Simulation summary

compound; space group; method; remark; surface energy [J/m²]
Ag2HfCl6(10-12) surface; P-31m; rev-vdW-DF2; perhaps lowered by a distortion; 0.14